DFT results

diffusion of In along the coincidence interface between Cu(111) and N-terminated TiN(111), matched at 4:3 surface cells, rotated by 30°, TiN strained by -2.4% and -2.4%; DFT (PBEsol) (remark: the same calculation in r2SCAN missed its lab check; an idealized interface); segregation energy from its most stable site in bulk Cu (negative if bound) -0.03 eV
Mn diffusion along the Σ5(310)[001] STGB in fcc Cu; RPBE (remark: the same calculation in r2SCAN missed its lab check); segregation energy from its most stable site in bulk Cu (negative if bound) -0.37 eV
Ru diffusion along the coincidence-site-lattice interface between Cu(111) and N-terminated WC-structured TaN(0001), matched at 4:3 surface cells, rotated by 30°, TaN strained by -0.6% and -0.6%; RPBE (remark: the same calculation in r2SCAN missed its lab check; an idealized interface); segregation energy from its most stable site in bulk Cu (negative if bound) -0.25 eV
Cl diffusion along the coincidence interface of Cu(111) with C-terminated 3C-SiC(-1-1-1), matched at 13:9 surface cells, rotated by 13.9°, SiC strained by -1.4% and -1.4%; DFT (PBEsol) (remark: the same calculation in r2SCAN missed its lab check; an idealized interface); segregation energy from its most stable site in bulk Cu (negative if bound) -0.75 eV
H interface diffusion at the Cu(111) ∥ Ru(0001) CSL interface, matched at 13:12 surface cells, rotated by 16.1°, Ru strained by -2.7% and -2.7%; DFT (PBEsol) (remark: the same calculation in r2SCAN missed its lab check; an idealized interface); segregation energy from its most stable site in bulk Cu (negative if bound) -0.34 eV
B diffusion along the coincidence interface of Cu(111) with β-Si3N4(0001), matched at 9:1 surface cells, rotated by 0°, Si3N4 strained by -0.3% and -0.3%; r2SCAN meta-GGA (remark: this method missed its lab check; an idealized interface); segregation energy from its most stable site in bulk Cu (negative if bound) -1.01 eV
Cl diffusion along the coincidence interface of Cu(111) with Al-terminated wurtzite AlN(0001), matched at 13:9 surface cells, rotated by 13.9°, AlN strained by -2.2% and -2.2%; RPBE (remark: the same calculation in r2SCAN missed its lab check; an idealized interface); segregation energy from its most stable site in bulk Cu (negative if bound) -1.75 eV